{"compound": "SrCaMg4O6", "space_group": "C2/m", "system": "+1% biaxial strain in the (001) plane", "method": "rigid-ion Morse (force field)", "V/N [Å³ per atom]": 12.1}
{"compound": "chalcopyrite CuAlS2", "space_group": "I-42d", "system": "-2% biaxial strain in the (110) plane", "method": "r²SCAN", "optical transition energy (median) [eV]": 6.880, "energy difference ΔE with respect to the unstrained lattice [meV atom⁻¹]": 7.782, "mean in-plane stress σ_∥ (positive = tensile) [GPa]": -3.337}
{"compound": "CoCuAl", "space_group": "F-43m", "method": "PBEsol", "density of states within about 0.2 eV of the Fermi energy [states/eV per atom]": 0.860, "average v_F [10⁵ m/s]": 2.954}
{"compound": "B2In2N5Sc", "space_group": "Cm, no. 8", "system": "lattice fixed to that of In2AlB2N5", "method": "r2SCAN-L", "calculated minimum direct band gap [eV]": 1.679}
{"compound": "HfNi3Si4", "space_group": "Pm", "system": "-1.5% biaxial strain in the (010) plane", "method": "r²SCAN", "density of states within about 0.2 eV of the Fermi energy [states/eV per atom]": 0.387, "energy difference ΔE with respect to the unstrained lattice [meV atom⁻¹]": 5.417, "mean in-plane stress σ_∥ (positive = tensile) [GPa]": -4.114}
{"compound": "Al4Co5Ge", "space_group": "P4/mmm, no. 123", "method": "HISS", "remark": "doubtful", "V/N [Å³ per atom]": 11.5}
{"compound": "CuIn4O7", "space_group": "C2/m, no. 12", "system": "lattice fixed to that of Y4CuO7", "method": "LDA", "density of states within about 0.4 eV of the Fermi energy [states/eV per atom]": 0.077}
{"compound": "ordered LiMg0.5Cd0.5P", "space_group": "P-4m2, no. 115", "method": "PBEsol", "effective mass of electrons [m_0]": 0.32}